First-principles data

Fe$_2$Co$_3$Sn (P$\bar{3}$m1, no. 164) by HSEsol → elastic stiffness constant C$_{13}$ 106.5 GPa, elastic stiffness constant C$_{33}$ 337.3 GPa, elastic stiffness constant C$_{44}$ 96.96 GPa, largest on-site spin moment 3.340 μB, ν$_{VRH}$ 0.265, longitudinal sound velocity v$_l$ (polycrystalline) 6.018 km s⁻¹
SrPdNiZn (R3m, no. 160) by DFT (PBEsol) → elastic stiffness constant C$_{13}$ 18.39 GPa, elastic stiffness constant C$_{33}$ 91.82 GPa, elastic stiffness constant C$_{44}$ 7.56 GPa, orientationally averaged unscreened plasma frequency 4.546 eV, ab-plane unscreened plasma frequency 5.096 eV, intraband plasma energy for polarisation parallel to the c axis 3.169 eV
Ag$_2$AuTlTiSe$_4$ (P$\bar{4}$2m, no. 111) by HSE12 → elastic stiffness constant C$_{13}$ 25.67 GPa, elastic stiffness constant C$_{33}$ 53.61 GPa, elastic stiffness constant C$_{44}$ 4.06 GPa, ν$_{VRH}$ 0.426, longitudinal sound velocity v$_l$ (polycrystalline) 2.554 km s⁻¹, polycrystalline transverse sound velocity 0.917 km s⁻¹
CaAgPO$_4$ (I$\bar{4}$, no. 82) by DFT (PBEsol) → elastic stiffness constant C$_{13}$ 56.81 GPa, elastic stiffness constant C$_{33}$ 60.32 GPa, elastic stiffness constant C$_{44}$ 7.36 GPa, ν$_{VRH}$ 0.440, longitudinal sound velocity v$_l$ (polycrystalline) 4.502 km s⁻¹, polycrystalline transverse sound velocity 1.475 km s⁻¹
TaRu$_2$Sb (P4/mmm, no. 123) by DFT (PBEsol) → elastic stiffness constant C$_{13}$ 191.2 GPa, elastic stiffness constant C$_{33}$ 353.6 GPa, elastic stiffness constant C$_{44}$ 46.35 GPa, orientationally averaged unscreened plasma frequency 5.169 eV, ab-plane unscreened plasma frequency 4.066 eV, intraband plasma energy for polarisation parallel to the c axis 6.863 eV
MgNi2Al (P4/mmm) by HSE06 hybrid DFT → elastic stiffness constant C$_{13}$ 105.4 GPa, elastic stiffness constant C$_{33}$ 138.9 GPa, elastic stiffness constant C$_{44}$ 91.98 GPa, ν$_{VRH}$ 0.301, longitudinal sound velocity v$_l$ (polycrystalline) 5.953 km s⁻¹, polycrystalline transverse sound velocity 3.175 km s⁻¹
MgCd$_3$S$_2$Se$_2$ (R3m, no. 160) by DFT (PBEsol) → elastic stiffness constant C$_{13}$ 38.68 GPa, elastic stiffness constant C$_{33}$ 87.60 GPa, elastic stiffness constant C$_{44}$ 13.99 GPa, ν$_{VRH}$ 0.364, longitudinal sound velocity v$_l$ (polycrystalline) 4.043 km s⁻¹, polycrystalline transverse sound velocity 1.867 km s⁻¹
SrLiAs (P6$_3$/mmc, no. 194) by HSE06 hybrid DFT → elastic stiffness constant C$_{13}$ 21.40 GPa, elastic stiffness constant C$_{33}$ 67.80 GPa, elastic stiffness constant C$_{44}$ 36.17 GPa, ν$_{VRH}$ 0.171, longitudinal sound velocity v$_l$ (polycrystalline) 4.784 km s⁻¹, polycrystalline transverse sound velocity 3.013 km s⁻¹
BeHg$_3$S$_4$ (I$\bar{4}$2m, no. 121) by DFT (PBEsol) → elastic stiffness constant C$_{13}$ 58.87 GPa, elastic stiffness constant C$_{33}$ 85.63 GPa, elastic stiffness constant C$_{44}$ 31.01 GPa, ν$_{VRH}$ 0.348, longitudinal sound velocity v$_l$ (polycrystalline) 3.757 km s⁻¹, polycrystalline transverse sound velocity 1.812 km s⁻¹
FrYS$_2$ (P6$_3$/mmc, no. 194) by DFT (PBEsol) → elastic stiffness constant C$_{13}$ 26.22 GPa, elastic stiffness constant C$_{33}$ 92.50 GPa, elastic stiffness constant C$_{44}$ 24.89 GPa, ν$_{VRH}$ 0.257, longitudinal sound velocity v$_l$ (polycrystalline) 3.853 km s⁻¹, polycrystalline transverse sound velocity 2.205 km s⁻¹
CoNi3Pd2 (P3m1) by DFT (PBEsol) → elastic stiffness constant C$_{13}$ 131.8 GPa, elastic stiffness constant C$_{33}$ 371.4 GPa, elastic stiffness constant C$_{44}$ 70.62 GPa, largest on-site spin moment 1.808 μB, ν$_{VRH}$ 0.319, longitudinal sound velocity v$_l$ (polycrystalline) 5.698 km s⁻¹
Ti$_2$WRh (P4/mmm, no. 123) by DFT (PBEsol) → elastic stiffness constant C$_{13}$ 145.3 GPa, elastic stiffness constant C$_{33}$ 330.1 GPa, elastic stiffness constant C$_{44}$ 90.00 GPa, orientationally averaged unscreened plasma frequency 4.910 eV, ab-plane unscreened plasma frequency 5.205 eV, (ρλ)_avg over directions 10.36 10⁻¹⁶ Ω m²
Rh$_2$ZnAl (P4/mmm, no. 123) by HSE06 hybrid DFT → elastic stiffness constant C$_{13}$ 139.0 GPa, elastic stiffness constant C$_{33}$ 309.2 GPa, elastic stiffness constant C$_{44}$ 118.2 GPa, ν$_{VRH}$ 0.276, longitudinal sound velocity v$_l$ (polycrystalline) 6.044 km s⁻¹, polycrystalline transverse sound velocity 3.361 km s⁻¹
LiAgAl$_2$S$_4$ (I$\bar{4}$, no. 82) by HSEsol → elastic stiffness constant C$_{13}$ 52.42 GPa, elastic stiffness constant C$_{33}$ 77.19 GPa, elastic stiffness constant C$_{44}$ 33.55 GPa, ν$_{VRH}$ 0.327, longitudinal sound velocity v$_l$ (polycrystalline) 5.474 km s⁻¹, polycrystalline transverse sound velocity 2.778 km s⁻¹
KCsLi$_2$S$_2$ (P4mm, no. 99) by DFT (PBEsol) → elastic stiffness constant C$_{13}$ 14.69 GPa, elastic stiffness constant C$_{33}$ 25.03 GPa, elastic stiffness constant C$_{44}$ 9.59 GPa, ν$_{VRH}$ 0.245, longitudinal sound velocity v$_l$ (polycrystalline) 3.705 km s⁻¹, polycrystalline transverse sound velocity 2.154 km s⁻¹
CaPdH$_6$ (R$\bar{3}$m, no. 166) by PBEsol+SOC → elastic stiffness constant C$_{13}$ 22.29 GPa, elastic stiffness constant C$_{33}$ 79.73 GPa, elastic stiffness constant C$_{44}$ 25.40 GPa, ν$_{VRH}$ 0.227, longitudinal sound velocity v$_l$ (polycrystalline) 4.785 km s⁻¹, polycrystalline transverse sound velocity 2.845 km s⁻¹